## monoclinic Zr₂CrMnFe₂ [C2/m]
r²SCAN results
remark: doubtful
average bond length from Mn to its 12 closest atoms: 2.765 Å
average bond length from Fe to its 12 closest atoms: 2.764 Å